First-principles data

Formula  Case  Method  Remark  Result
clean α-Al2O3(0001)  surface Al atom (bonded to 3 O, and to N of the adsorbate; 0.4 Å above the adsorbate-free surface's top heavy atom) beside intact adsorbed SiMe3(NHSiMe3), adsorbate coverage of 0.73 per nm²  r2SCAN on r2SCAN+rVV10 geometries  -  net Bader charge of the aluminum atom in the ground state 2.47 e; Bader charge of Al with the core hole (hole charge included) 2.91 e
clean (110)-oriented RuAl surface  surface Al atom (bonded to 6 Ru and 3 Al, and to N, C and Co of the adsorbate; 0.2 Å below the adsorbate-free surface's top heavy atom) beside intact adsorbed Co(CO)3(NO), adsorbate coverage of 1.00 per nm²  r2SCAN on r2SCAN+rVV10 geometries  at best metastable, as a reacted form is lower  net Bader charge of the aluminum atom in the ground state 2.07 e; Bader charge of Al with the core hole (hole charge included) 0.86 e
bare Al(111)  surface Al atom (bonded to 8 Al, and to Si of the adsorbate; level with the adsorbate-free surface's top heavy atom) beside the adsorbed product of the step SiMe3* → SiMe2* + Me* (earlier: SiMe3(NMe2) dissociates at its bond to NMe2), coverage 0.91 per nm²  r2SCAN on r2SCAN+rVV10 geometries  the product may have lower forms  net Bader charge of the aluminum atom in the ground state 0.45 e; Bader charge of Al with the core hole (hole charge included) -1.15 e
clean (110)-oriented NiAl surface  surface Al atom (bonded to 6 Ni and 4 Al, and to Cl of the adsorbate; 0.1 Å above the adsorbate-free surface's top heavy atom; one of 4 alike) beside intact adsorbed TaCl5, adsorbate coverage of 1.08 per nm²  r2SCAN on r2SCAN+rVV10 geometries  -  net Bader charge of the aluminum atom in the ground state 1.74 e; Bader charge of Al with the core hole (hole charge included) 0.25 e
clean (10-10)-oriented AlN surface  surface Al atom (bonded to 3 N, and to F of the adsorbate; 0.1 Å above the adsorbate-free surface's top heavy atom; Al-N 1.88 to 1.92 Å, Al-adsorbate F 1.68 Å; one of 2 alike) beside reacted SF6 (split into F3S (on N) and 3 × F (on Al)), adsorbate coverage of 1.08 per nm²  r2SCAN on r2SCAN+rVV10 geometries  other products may be lower  net Bader charge of the aluminum atom in the ground state 2.44 e; Bader charge of Al with the core hole (hole charge included) 2.78 e; spread of initial-state Al 2p3/2 binding-energy shifts over like sites (maximum minus minimum) 0.11 eV